r2SCAN+rVV10 run on pseudomorphic Mo film on Au(110) (remark: this method missed its lab check on wetting) finished: differential formation energy per atom of monolayer 1, unstrained bulk metal reference (wetting if negative) = 2.17 eV, layer-resolved formation energy per atom, ML 2, relative to unstrained bulk metal = 0.02 eV, layer-resolved formation energy per atom, ML 3, relative to unstrained bulk metal = -0.10 eV, difference in surface energy between the 1 ML-covered and clean substrate, film atoms referenced to the bulk metal = 2.92 J/m², Eb per atom at 1 ML vs. free atoms (positive = bound) = 3.82 eV, energy of the substrate-capped first monolayer relative to the uncapped overlayer, per film atom = -0.86 eV
r2SCAN+rVV10 run on pseudomorphic Os film on Pt(111) (remark: this method missed its lab check on wetting; the slab's magnetism may be an artefact) finished: differential formation energy per atom of monolayer 1, unstrained bulk metal reference (wetting if negative) = 0.97 eV, layer-resolved formation energy per atom, ML 2, relative to unstrained bulk metal = -0.24 eV, layer-resolved formation energy per atom, ML 3, relative to unstrained bulk metal = -0.02 eV, difference in surface energy between the 1 ML-covered and clean substrate, film atoms referenced to the bulk metal = 2.34 J/m², Eb per atom at 1 ML vs. free atoms (positive = bound) = 7.59 eV, energy of the substrate-capped first monolayer relative to the uncapped overlayer, per film atom = -0.68 eV
r2SCAN+rVV10 run on pseudomorphic Ni film on fcc Co(110) (remark: this method missed its lab check on wetting) finished: differential formation energy per atom of monolayer 1, unstrained bulk metal reference (wetting if negative) = -0.08 eV, layer-resolved formation energy per atom, ML 2, relative to unstrained bulk metal = 0.02 eV, layer-resolved formation energy per atom, ML 3, relative to unstrained bulk metal = 0.00 eV, difference in surface energy between the 1 ML-covered and clean substrate, film atoms referenced to the bulk metal = -0.16 J/m², Eb per atom at 1 ML vs. free atoms (positive = bound) = 4.93 eV, energy of the substrate-capped first monolayer relative to the uncapped overlayer, per film atom = 0.05 eV
RPBE run on pseudomorphic Mo film on Ir(111) (remark: the same calculation in r2SCAN+rVV10 missed its lab check on wetting) finished: differential formation energy per atom of monolayer 1, unstrained bulk metal reference (wetting if negative) = 0.05 eV, layer-resolved formation energy per atom, ML 2, relative to unstrained bulk metal = 0.29 eV, layer-resolved formation energy per atom, ML 3, relative to unstrained bulk metal = 0.35 eV, difference in surface energy between the 1 ML-covered and clean substrate, film atoms referenced to the bulk metal = 0.12 J/m², Eb per atom at 1 ML vs. free atoms (positive = bound) = 5.60 eV, energy of the substrate-capped first monolayer relative to the uncapped overlayer, per film atom = -0.90 eV
rev-vdW-DF2 run on coherent Cu/MgO(100) film-substrate system, with Cu strained to the bare substrate (remark: the same calculation in r2SCAN+rVV10 missed its lab check on wetting) finished: differential formation energy per atom of monolayer 1, unstrained bulk metal reference (wetting if negative) = 1.56 eV, layer-resolved formation energy per atom, ML 2, relative to unstrained bulk metal = -0.26 eV, layer-resolved formation energy per atom, ML 3, relative to unstrained bulk metal = 0.14 eV, difference in surface energy between the 1 ML-covered and clean substrate, film atoms referenced to the bulk metal = 2.84 J/m², Eb per atom at 1 ML vs. free atoms (positive = bound) = 2.04 eV
rev-vdW-DF2 run on pseudomorphic Pt film on Pd(110) (remark: the same calculation in r2SCAN+rVV10 missed its lab check on wetting) finished: differential formation energy per atom of monolayer 1, unstrained bulk metal reference (wetting if negative) = 0.19 eV, layer-resolved formation energy per atom, ML 2, relative to unstrained bulk metal = -0.07 eV, layer-resolved formation energy per atom, ML 3, relative to unstrained bulk metal = 0.00 eV, difference in surface energy between the 1 ML-covered and clean substrate, film atoms referenced to the bulk metal = 0.28 J/m², energy of the substrate-capped first monolayer relative to the uncapped overlayer, per film atom = -0.29 eV
DFT-PBEsol run on pseudomorphic Fe film on fcc Co(100) (remark: the same calculation in r2SCAN+rVV10 missed its lab check on wetting) finished: differential formation energy per atom of monolayer 1, unstrained bulk metal reference (wetting if negative) = 0.06 eV, layer-resolved formation energy per atom, ML 2, relative to unstrained bulk metal = 0.09 eV, layer-resolved formation energy per atom, ML 3, relative to unstrained bulk metal = 0.04 eV, difference in surface energy between the 1 ML-covered and clean substrate, film atoms referenced to the bulk metal = 0.17 J/m², Eb per atom at 1 ML vs. free atoms (positive = bound) = 5.59 eV, energy of the substrate-capped first monolayer relative to the uncapped overlayer, per film atom = 0.03 eV
DFT-PBEsol run on coherent Ag/TaC(100) film-substrate system, with Ag strained to the bare substrate (remark: the same calculation in r2SCAN+rVV10 missed its lab check on wetting) finished: differential formation energy per atom of monolayer 1, unstrained bulk metal reference (wetting if negative) = 0.46 eV, layer-resolved formation energy per atom, ML 2, relative to unstrained bulk metal = -0.11 eV, layer-resolved formation energy per atom, ML 3, relative to unstrained bulk metal = -0.02 eV, difference in surface energy between the 1 ML-covered and clean substrate, film atoms referenced to the bulk metal = 0.74 J/m², Eb per atom at 1 ML vs. free atoms (positive = bound) = 2.63 eV
r2SCAN+rVV10 run on pseudomorphic Cu on bare TiN(111), ending in Ti (remark: this method missed its lab check on wetting; the slab's magnetism may be an artefact) finished: differential formation energy per atom of monolayer 1, unstrained bulk metal reference (wetting if negative) = -0.11 eV, layer-resolved formation energy per atom, ML 2, relative to unstrained bulk metal = 0.35 eV, layer-resolved formation energy per atom, ML 3, relative to unstrained bulk metal = 0.41 eV, difference in surface energy between the 1 ML-covered and clean substrate, film atoms referenced to the bulk metal = -0.22 J/m², Eb per atom at 1 ML vs. free atoms (positive = bound) = 4.24 eV
DFT-PBEsol run on pseudomorphic Mo on bare WC(0001), ending in W (remark: the same calculation in r2SCAN+rVV10 missed its lab check on wetting) finished: differential formation energy per atom of monolayer 1, unstrained bulk metal reference (wetting if negative) = 0.43 eV, layer-resolved formation energy per atom, ML 2, relative to unstrained bulk metal = 0.05 eV, layer-resolved formation energy per atom, ML 3, relative to unstrained bulk metal = 0.33 eV, difference in surface energy between the 1 ML-covered and clean substrate, film atoms referenced to the bulk metal = 0.94 J/m², Eb per atom at 1 ML vs. free atoms (positive = bound) = 6.69 eV
r2SCAN+rVV10 run on coherent Au/TiC(100) film-substrate system, with Au strained to the bare substrate (remark: this method missed its lab check on wetting) finished: differential formation energy per atom of monolayer 1, unstrained bulk metal reference (wetting if negative) = 0.58 eV, layer-resolved formation energy per atom, ML 2, relative to unstrained bulk metal = -0.49 eV, layer-resolved formation energy per atom, ML 3, relative to unstrained bulk metal = 0.11 eV, difference in surface energy between the 1 ML-covered and clean substrate, film atoms referenced to the bulk metal = 0.99 J/m², Eb per atom at 1 ML vs. free atoms (positive = bound) = 3.24 eV
RPBE run on pseudomorphic Cu film on V(100) (remark: the same calculation in r2SCAN+rVV10 missed its lab check on wetting; the slab's magnetism may be an artefact) finished: differential formation energy per atom of monolayer 1, unstrained bulk metal reference (wetting if negative) = -0.26 eV, layer-resolved formation energy per atom, ML 2, relative to unstrained bulk metal = -0.10 eV, layer-resolved formation energy per atom, ML 3, relative to unstrained bulk metal = 0.07 eV, difference in surface energy between the 1 ML-covered and clean substrate, film atoms referenced to the bulk metal = -0.46 J/m², Eb per atom at 1 ML vs. free atoms (positive = bound) = 3.30 eV, energy of the substrate-capped first monolayer relative to the uncapped overlayer, per film atom = 0.87 eV
r2SCAN+rVV10 run on pseudomorphic Ti film on Pt(110) (remark: this method missed its lab check on wetting; the program warned about an electronic state; the slab's magnetism may be an artefact) finished: differential formation energy per atom of monolayer 1, unstrained bulk metal reference (wetting if negative) = -2.17 eV, layer-resolved formation energy per atom, ML 2, relative to unstrained bulk metal = 0.47 eV, layer-resolved formation energy per atom, ML 3, relative to unstrained bulk metal = -0.20 eV, difference in surface energy between the 1 ML-covered and clean substrate, film atoms referenced to the bulk metal = -3.19 J/m², Eb per atom at 1 ML vs. free atoms (positive = bound) = 7.05 eV, energy of the substrate-capped first monolayer relative to the uncapped overlayer, per film atom = -0.64 eV
r2SCAN+rVV10 run on pseudomorphic Zn film on Mo(110) (remark: this method missed its lab check on wetting) finished: differential formation energy per atom of monolayer 1, unstrained bulk metal reference (wetting if negative) = -0.75 eV, layer-resolved formation energy per atom, ML 2, relative to unstrained bulk metal = 0.01 eV, layer-resolved formation energy per atom, ML 3, relative to unstrained bulk metal = 0.05 eV, difference in surface energy between the 1 ML-covered and clean substrate, film atoms referenced to the bulk metal = -1.71 J/m², Eb per atom at 1 ML vs. free atoms (positive = bound) = 2.43 eV, energy of the substrate-capped first monolayer relative to the uncapped overlayer, per film atom = 1.35 eV
RPBE run on pseudomorphic Zn film on Pd(100) (remark: the same calculation in r2SCAN+rVV10 missed its lab check on wetting; the program warned about an electronic state; the slab's magnetism may be an artefact) finished: differential formation energy per atom of monolayer 1, unstrained bulk metal reference (wetting if negative) = -0.94 eV, layer-resolved formation energy per atom, ML 2, relative to unstrained bulk metal = 0.04 eV, layer-resolved formation energy per atom, ML 3, relative to unstrained bulk metal = 0.06 eV, difference in surface energy between the 1 ML-covered and clean substrate, film atoms referenced to the bulk metal = -1.91 J/m², Eb per atom at 1 ML vs. free atoms (positive = bound) = 1.68 eV, energy of the substrate-capped first monolayer relative to the uncapped overlayer, per film atom = -0.34 eV
rev-vdW-DF2 run on pseudomorphic Ru film on fcc Co(111) (remark: the same calculation in r2SCAN+rVV10 missed its lab check on wetting) finished: differential formation energy per atom of monolayer 1, unstrained bulk metal reference (wetting if negative) = 0.65 eV, layer-resolved formation energy per atom, ML 2, relative to unstrained bulk metal = 0.64 eV, layer-resolved formation energy per atom, ML 3, relative to unstrained bulk metal = 0.67 eV, difference in surface energy between the 1 ML-covered and clean substrate, film atoms referenced to the bulk metal = 1.96 J/m², Eb per atom at 1 ML vs. free atoms (positive = bound) = 6.51 eV, energy of the substrate-capped first monolayer relative to the uncapped overlayer, per film atom = 0.13 eV
DFT-PBEsol run on pseudomorphic Nb on bare c-TaN(100) (remark: the same calculation in r2SCAN+rVV10 missed its lab check on wetting; depends on the slab's thickness, as the crystal is unstable; a soft, vacancy-free slab, unlike the real crystal; the slab's layers can slide, which moves energies by 0.2 eV) finished: differential formation energy per atom of monolayer 1, unstrained bulk metal reference (wetting if negative) = 0.42 eV, layer-resolved formation energy per atom, ML 2, relative to unstrained bulk metal = 0.07 eV, difference in surface energy between the 1 ML-covered and clean substrate, film atoms referenced to the bulk metal = 0.70 J/m²
rev-vdW-DF2 run on pseudomorphic Al film on Hf(0001) (remark: the same calculation in r2SCAN+rVV10 missed its lab check on wetting) finished: differential formation energy per atom of monolayer 1, unstrained bulk metal reference (wetting if negative) = -0.55 eV, layer-resolved formation energy per atom, ML 2, relative to unstrained bulk metal = 0.04 eV, layer-resolved formation energy per atom, ML 3, relative to unstrained bulk metal = 0.02 eV, difference in surface energy between the 1 ML-covered and clean substrate, film atoms referenced to the bulk metal = -1.01 J/m², Eb per atom at 1 ML vs. free atoms (positive = bound) = 3.90 eV, energy of the substrate-capped first monolayer relative to the uncapped overlayer, per film atom = 0.31 eV
DFT-PBEsol run on pseudomorphic Nb film on Ir(100) (remark: the same calculation in r2SCAN+rVV10 missed its lab check on wetting) finished: differential formation energy per atom of monolayer 1, unstrained bulk metal reference (wetting if negative) = -0.57 eV, layer-resolved formation energy per atom, ML 2, relative to unstrained bulk metal = -0.11 eV, layer-resolved formation energy per atom, ML 3, relative to unstrained bulk metal = 0.21 eV, difference in surface energy between the 1 ML-covered and clean substrate, film atoms referenced to the bulk metal = -1.24 J/m², energy of the substrate-capped first monolayer relative to the uncapped overlayer, per film atom = -0.69 eV
DFT-PBEsol run on pseudomorphic Ir on monolayer MoS2 (remark: the same calculation in r2SCAN+rVV10 missed its lab check on wetting) finished: differential formation energy per atom of monolayer 1, unstrained bulk metal reference (wetting if negative) = 2.90 eV, layer-resolved formation energy per atom, ML 2, relative to unstrained bulk metal = 0.76 eV, layer-resolved formation energy per atom, ML 3, relative to unstrained bulk metal = 0.71 eV, difference in surface energy between the 1 ML-covered and clean substrate, film atoms referenced to the bulk metal = 5.44 J/m², Eb per atom at 1 ML vs. free atoms (positive = bound) = 5.48 eV
DFT-PBEsol run on pseudomorphic Co on Ir(110) (remark: the same calculation in r2SCAN+rVV10 missed its lab check on wetting) finished: differential formation energy per atom of monolayer 1, unstrained bulk metal reference (wetting if negative) = -0.28 eV, layer-resolved formation energy per atom, ML 2, relative to unstrained bulk metal = 0.37 eV, difference in surface energy between the 1 ML-covered and clean substrate, film atoms referenced to the bulk metal = -0.43 J/m², Eb per atom at 1 ML vs. free atoms (positive = bound) = 6.10 eV, energy of the substrate-capped first monolayer relative to the uncapped overlayer, per film atom = 0.52 eV
r2SCAN+rVV10 run on pseudomorphic Ta on TiN(111) with a full monolayer of O on the next N sites (remark: this method missed its lab check on wetting; an idealized termination) finished: differential formation energy per atom of monolayer 1, unstrained bulk metal reference (wetting if negative) = 1.45 eV, layer-resolved formation energy per atom, ML 2, relative to unstrained bulk metal = 0.00 eV, layer-resolved formation energy per atom, ML 3, relative to unstrained bulk metal = 0.06 eV, difference in surface energy between the 1 ML-covered and clean substrate, film atoms referenced to the bulk metal = 3.02 J/m², Eb per atom at 1 ML vs. free atoms (positive = bound) = 6.85 eV
RPBE run on pseudomorphic Nb film on Mg(0001) (remark: the same calculation in r2SCAN+rVV10 missed its lab check on wetting) finished: differential formation energy per atom of monolayer 1, unstrained bulk metal reference (wetting if negative) = 1.69 eV, layer-resolved formation energy per atom, ML 2, relative to unstrained bulk metal = -0.32 eV, layer-resolved formation energy per atom, ML 3, relative to unstrained bulk metal = 0.24 eV, difference in surface energy between the 1 ML-covered and clean substrate, film atoms referenced to the bulk metal = 3.01 J/m², Eb per atom at 1 ML vs. free atoms (positive = bound) = 4.69 eV, energy of the substrate-capped first monolayer relative to the uncapped overlayer, per film atom = -0.66 eV
r2SCAN+rVV10 run on pseudomorphic Ir film on W(100) (remark: this method missed its lab check on wetting; the slab's magnetism may be an artefact) finished: differential formation energy per atom of monolayer 1, unstrained bulk metal reference (wetting if negative) = -1.08 eV, layer-resolved formation energy per atom, ML 2, relative to unstrained bulk metal = 0.84 eV, layer-resolved formation energy per atom, ML 3, relative to unstrained bulk metal = 0.53 eV, difference in surface energy between the 1 ML-covered and clean substrate, film atoms referenced to the bulk metal = -1.73 J/m², Eb per atom at 1 ML vs. free atoms (positive = bound) = 8.66 eV, energy of the substrate-capped first monolayer relative to the uncapped overlayer, per film atom = 1.44 eV
RPBE run on pseudomorphic Ni on Au(100) (remark: the same calculation in r2SCAN+rVV10 missed its lab check on wetting) finished: differential formation energy per atom of monolayer 1, unstrained bulk metal reference (wetting if negative) = 0.95 eV, layer-resolved formation energy per atom, ML 2, relative to unstrained bulk metal = -0.02 eV, layer-resolved formation energy per atom, ML 3, relative to unstrained bulk metal = 0.11 eV, difference in surface energy between the 1 ML-covered and clean substrate, film atoms referenced to the bulk metal = 1.73 J/m², Eb per atom at 1 ML vs. free atoms (positive = bound) = 3.18 eV, energy of the substrate-capped first monolayer relative to the uncapped overlayer, per film atom = -0.80 eV
rev-vdW-DF2 run on pseudomorphic Rh film on Ir(100) (remark: the same calculation in r2SCAN+rVV10 missed its lab check on wetting) finished: differential formation energy per atom of monolayer 1, unstrained bulk metal reference (wetting if negative) = -0.28 eV, layer-resolved formation energy per atom, ML 2, relative to unstrained bulk metal = 0.06 eV, layer-resolved formation energy per atom, ML 3, relative to unstrained bulk metal = 0.01 eV, difference in surface energy between the 1 ML-covered and clean substrate, film atoms referenced to the bulk metal = -0.59 J/m², Eb per atom at 1 ML vs. free atoms (positive = bound) = 6.39 eV, energy of the substrate-capped first monolayer relative to the uncapped overlayer, per film atom = 0.28 eV
r2SCAN+rVV10 run on pseudomorphic W on a WSe2 monolayer (remark: this method missed its lab check on wetting; a form with a torn or sheared substrate is lower) finished: differential formation energy per atom of monolayer 1, unstrained bulk metal reference (wetting if negative) = 4.75 eV, layer-resolved formation energy per atom, ML 2, relative to unstrained bulk metal = -0.93 eV, difference in surface energy between the 1 ML-covered and clean substrate, film atoms referenced to the bulk metal = 8.06 J/m², Eb per atom at 1 ML vs. free atoms (positive = bound) = 3.61 eV
r2SCAN+rVV10 run on pseudomorphic V film on Hf(0001) (remark: this method missed its lab check on wetting; the slab's magnetism may be an artefact) finished: differential formation energy per atom of monolayer 1, unstrained bulk metal reference (wetting if negative) = 0.44 eV, layer-resolved formation energy per atom, ML 2, relative to unstrained bulk metal = 0.35 eV, layer-resolved formation energy per atom, ML 3, relative to unstrained bulk metal = 0.42 eV, difference in surface energy between the 1 ML-covered and clean substrate, film atoms referenced to the bulk metal = 0.80 J/m², Eb per atom at 1 ML vs. free atoms (positive = bound) = 4.47 eV, energy of the substrate-capped first monolayer relative to the uncapped overlayer, per film atom = 0.06 eV
DFT-PBEsol run on pseudomorphic Rh film on Ta(110) (remark: the same calculation in r2SCAN+rVV10 missed its lab check on wetting) finished: differential formation energy per atom of monolayer 1, unstrained bulk metal reference (wetting if negative) = -0.71 eV, layer-resolved formation energy per atom, ML 2, relative to unstrained bulk metal = 0.79 eV, layer-resolved formation energy per atom, ML 3, relative to unstrained bulk metal = 0.24 eV, difference in surface energy between the 1 ML-covered and clean substrate, film atoms referenced to the bulk metal = -1.49 J/m², Eb per atom at 1 ML vs. free atoms (positive = bound) = 7.38 eV, energy of the substrate-capped first monolayer relative to the uncapped overlayer, per film atom = 0.31 eV
rev-vdW-DF2 run on coherent Ti/TaC(100) film-substrate system, with Ti strained to the bare substrate (remark: the same calculation in r2SCAN+rVV10 missed its lab check on wetting) finished: differential formation energy per atom of monolayer 1, unstrained bulk metal reference (wetting if negative) = -0.03 eV, layer-resolved formation energy per atom, ML 2, relative to unstrained bulk metal = -0.23 eV, layer-resolved formation energy per atom, ML 3, relative to unstrained bulk metal = 0.12 eV, difference in surface energy between the 1 ML-covered and clean substrate, film atoms referenced to the bulk metal = -0.04 J/m², Eb per atom at 1 ML vs. free atoms (positive = bound) = 5.41 eV
r2SCAN+rVV10 run on pseudomorphic Os film on Re(0001) (remark: this method missed its lab check on wetting) finished: differential formation energy per atom of monolayer 1, unstrained bulk metal reference (wetting if negative) = -0.16 eV, layer-resolved formation energy per atom, ML 2, relative to unstrained bulk metal = 0.26 eV, layer-resolved formation energy per atom, ML 3, relative to unstrained bulk metal = -0.01 eV, difference in surface energy between the 1 ML-covered and clean substrate, film atoms referenced to the bulk metal = -0.39 J/m², Eb per atom at 1 ML vs. free atoms (positive = bound) = 8.72 eV, energy of the substrate-capped first monolayer relative to the uncapped overlayer, per film atom = 0.10 eV